Computed values

We ran B3PW91 on ordered Cs0.75K0.25Au in No. 221 and found that its V/N is 50 Å^3/atom. When Zn4SSe2Te in I-4 is calculated with Stillinger-Weber (force field), the V/N is 24 Å^3/atom. When 3R-NbS2 is calculated with LDA, the V/N is 18 Å^3/atom. We ran HSE12+SOC on Zn3Hg2S2Te3 in No. 44 (+2% uniaxial strain along [100]) and found that its V/N is 27 Å^3/atom. When Mo2Hf2C3N in No. 47 is calculated with HSE06, the V/N is 11 Å^3/atom. We ran PBEsol on TiAg4TeS3 in No. 8 and found that its V/N is 23 Å^3/atom. We ran r2SCAN on AlGa2N2Sb in No. 156 and found that its V/N is 16 Å^3/atom. We ran HSE06 on Rh6AlHf2Sc3 in No. 71 (-3.6% biaxial strain in the (010) plane) and found that its V/N is 16 Å^3/atom. When AgW5 in No. 65 (+2% biaxial strain in the (001) plane) is calculated with r2SCAN+D3(BJ)+SOC, the V/N is 16 Å^3/atom. We ran HISS+SOC on PdRuNb in No. 194 and found that its V/N is 15 Å^3/atom. When Nb2TiSi2 in No. 127 is calculated with r2SCAN+rVV10, the V/N is 16 Å^3/atom. When ordered GaP0.5Sb0.5 in No. 160 is calculated with HISS+SOC, the V/N is 24 Å^3/atom. When ordered Cd0.25Mg0.75O in No. 115 is calculated with MACE-MPA-0 (machine-learned potential), the V/N is 13 Å^3/atom. We ran PBEsol on Al7Nb in No. 225 and found that its V/N is 16 Å^3/atom. We ran HSE06 on Mg2HfTiN4 in P2/m (+1% uniaxial strain along [001]) and found that its V/N is 10 Å^3/atom. When CdCaGe in No. 129 is calculated with r2SCAN-L, the V/N is 24 Å^3/atom. When ZrTiF4 in Pm is calculated with r2SCAN+D3(BJ), the V/N is 13 Å^3/atom. When Zn3HgSn8 in Pm-3m is calculated with MACE-MPA-0 (machine-learned potential), the V/N is 27 Å^3/atom. We ran r2SCAN on NbScO4 in No. 15 and found that its V/N is 11 Å^3/atom. When Cu2AgMg3 in No. 123 is calculated with r2SCAN+SOC, the V/N is 16 Å^3/atom. We ran r2SCAN on AlCuNiTi in No. 216 (-1% biaxial strain in the (001) plane) and found that its V/N is 13 Å^3/atom. When In2Pd3Ge in No. 191 is calculated with MACE-MPA-0 (machine-learned potential), the V/N is 20 Å^3/atom. When Ba4Ge3O10 in No. 139 (-0.75% uniaxial strain along [110]) is calculated with rigid-ion Morse (force field), the V/N is 13 Å^3/atom. We ran r2SCAN on Sc6Sn2SiTe3 in C2/m (at 1.5 GPa) and found that its V/N is 24 Å^3/atom. When Al2Mo in No. 123 is calculated with PBEsol, the V/N is 19 Å^3/atom. When HfLaBa2O6 in No. 12 is calculated with r2SCAN, the V/N is 17 Å^3/atom. When KHI2 in No. 140 is calculated with LDA, the V/N is 31 Å^3/atom. When Sn2SSeTe2 in No. 156 (-1% biaxial strain in the (0001) plane) is calculated with HSE06+D3(BJ), the V/N is 26 Å^3/atom. When 1T-HfS2 is calculated with r2SCAN+D3(BJ), the V/N is 22 Å^3/atom. We ran PBEsol on ordered InAs0.4Sb0.6 in No. 160 (+0.75% biaxial strain in the (11-20) plane) and found that its V/N is 32 Å^3/atom. We ran PET-OMat-S (machine-learned potential) on ordered Ge0.375Si0.625 in No. 115 (+3.6% biaxial strain in the (110) plane) and found that its V/N is 22 Å^3/atom. We ran optB88-vdW on CdZnCuTi in No. 47 and found that its V/N is 16 Å^3/atom.